hexagonal Sr3Ba3As2P4 (No. 189)
functional: r2SCAN+rVV10
average volume per atom: 31.4 A^3/atom

tetragonal ThSbSe (No. 129)
functional: r2SCAN+rVV10
G: 40.9 GPa
Young's modulus: 106 GPa
Poisson's ratio ν: 0.30
crystal density: 9.02 g/cm3
bulk modulus B: 87.1 GPa
universal anisotropy index (5G_V/GR + KV/KR − 6): 0.59